Simulation summary

When GaIn$_{2}$P$_{3}$ (P3m1, trigonal) (+0.5% (0001) biaxial strain) is calculated with DFT (PBEsol), the electron effective mass is 0.07 m_e.
We ran DFT (LDA) on Ga$_{2}$InYO$_{6}$ (P$\bar{3}$m1, trigonal) (+3% (0001) biaxial strain) and found that its electron effective mass is 0.29 m_e.
We ran DFT (LDA) on ordered GaP$_{0.375}$As$_{0.625}$ (Amm2, orthorhombic) and found that its electron effective mass is 0.05 m_e.
We ran DFT (PBEsol) on W2MoO9 (Cmmm) (+1.12% shear strain between [010] and [100]) (remark: doubtful: the gap is so narrow that the bands may be inverted) and found that its electron effective mass is 0.22 m_e.
We ran DFT (PBEsol) on BiTlCs$_{2}$F$_{6}$ (Fm$\bar{3}$m, cubic) and found that its electron effective mass is 0.45 m_e.
We ran GLLB-SC on OsSb2 (Pnnm) (+2% uniaxial strain along [100]) and found that its electron effective mass is 0.60 m_e.
When CdZn3Se4 (Cm) (at 12 GPa) is calculated with PBE+D3(BJ), the electron effective mass is 0.11 m_e.
When ordered PbMo$_{0.5}$W$_{0.5}$O$_{4}$ (I$\bar{4}$, tetragonal) is calculated with DFT (PBE), the electron effective mass is 1.28 m_e.